DFT results

Calculations on K2Mg(CO3)2 in Cm with PBE0 yield a computed energy band gap of 5.98 eV.
With HSE06, we obtain for Hg<sub>2</sub>CdSe<sub>3</sub> in #44 a computed energy band gap of 0.36 eV.
With HSE06, we obtain for ε-ferric oxyhydroxide a computed energy band gap of 3.27 eV.
Calculations on K<sub>5</sub>CuAs<sub>2</sub> in #194 with HSE06 yield a computed energy band gap of 1.00 eV.